Simulation summary

| Compound | Space group | Case | Functional | Remark | Result |
|---|---|---|---|---|---|
| Ag2AlSbTe4 | I-4 | - | r2SCAN+rVV10 and r2SCAN | - | dominant Raman mode frequency 115 cm^-1; percentage of the total Raman spectral area in the strongest line 41; Raman scattering efficiency S of the strongest mode 11000 ×10⁻⁹ per cm per sr; differential Raman cross section per unit volume summed over all lines 26000 ×10⁻⁹ per cm per sr; average electronic dielectric constant 10.93 |
| ordered BaZr$_{0.5}$Ti$_{0.5}$N$_{2}$ | P4mm, tetragonal | - | r²SCAN | - | u$_{rms}$,∥c(N, 298 K) 0.093 Å; square root of the mean-square displacement (MSD) of N along an axis normal to c at 298 K 0.086 Å |
| erbium niobate | C2/c, no. 15 | conduction electrons | HSE | - | absolute Seebeck coefficient S(T = 300 K) at doping level N = 1e+18 cm⁻³ -663 uV/K; absolute Seebeck coefficient S(T = 300 K) at doping level N = 1e+19 cm⁻³ -465 uV/K; absolute Seebeck coefficient S(T = 300 K) at doping level N = 1e+20 cm⁻³ -272 uV/K; absolute Seebeck coefficient S(T = 300 K) at doping level N = 1e+21 cm⁻³ -114 uV/K |
| BaP | P$\bar{6}$2m, hexagonal | - | r²SCAN | - | refractive index n$_{⊥}$ for polarisation normal to c 2.540; index of refraction for c-polarized light 2.919 |
| BiCoO(AsO$_{4}$) | P$\bar{1}$, triclinic | evaluated at temperature T = 300 K | r2SCAN+U | - | frequency at 50% cumulative lattice thermal conductivity 38 cm^-1; frequency at 90% cumulative lattice thermal conductivity 134 cm^-1 |
| HoNbO4 | C2/c | - | r²SCAN | - | high-frequency relative permittivity 4.51; vibrational part of the static dielectric constant 14.9; refr. index 2.12; refractive index anisotropy (Δn) 0.115; reflectance R (hν < E$_{g}$) 0.129; electronic polarizability 9.36 Å³ per formula unit |
| K$_{4}$CdCl$_{6}$ | R$\bar{3}$c, rhombohedral | - | r2SCAN+rVV10 | without LO-TO splitting | ω$_{max}$(Γ) 234 cm^-1 |
| Ca$_{4}$BiPO | I4mm, tetragonal | - | HSE | - | high-frequency relative permittivity 7.24; refr. index 2.69; refractive index anisotropy (Δn) 0.091; reflectance R (hν < E$_{g}$) 0.210; electronic polarizability 27.5 Å³ per formula unit |
| Sr3Mo2N6 | Imm2 | holes | HSE06 + SOC | - | absolute Seebeck coefficient S(T = 900 K) at doping level N = 1e+18 cm⁻³ 763 uV/K; absolute Seebeck coefficient S(T = 900 K) at doping level N = 1e+19 cm⁻³ 564 uV/K; absolute Seebeck coefficient S(T = 900 K) at doping level N = 1e+20 cm⁻³ 366 uV/K; absolute Seebeck coefficient S(T = 900 K) at doping level N = 1e+21 cm⁻³ 176 uV/K |
| Ag$_{3}$NSeO$_{3}$ | R3c, rhombohedral | negative charge carriers (e⁻) | r2SCAN + SOC | The undoped crystal's own electrons and holes change the coefficient by 10 μV/K or more up to 10¹⁸ per cm³ at 900 K, and the second set's often at heavier doping and lower temperature too. Those values hang on the gap, and on giving electrons and holes the same relaxation time. r2SCAN usually makes a gap too narrow. HSE06 gives these bands a gap of 1.84 eV | maximum power factor per unit relaxation time (PF/τ) at 300 K 2.9 ×10¹⁰ W/(m K² s); maximum power factor per unit relaxation time (PF/τ) at 600 K 7.9 ×10¹⁰ W/(m K² s); maximum power factor per unit relaxation time (PF/τ) at 900 K 14 ×10¹⁰ W/(m K² s) |
| MnSnF6 | R-3 | - | r2SCAN+U | - | per cent change in a-axis length for a unit-cell volume change of 1 per cent 0.57; linear strain along c (%) per 1% increase in volume -0.14 |
| huntite-type YSc$_{3}$(BO$_{3}$)$_{4}$ | - | p-type conduction | r2SCAN + SOC | - | absolute Seebeck coefficient S(T = 600 K) at doping level N = 1e+18 cm⁻³ 761 uV/K; absolute Seebeck coefficient S(T = 600 K) at doping level N = 1e+19 cm⁻³ 563 uV/K; absolute Seebeck coefficient S(T = 600 K) at doping level N = 1e+20 cm⁻³ 366 uV/K; absolute Seebeck coefficient S(T = 600 K) at doping level N = 1e+21 cm⁻³ 178 uV/K |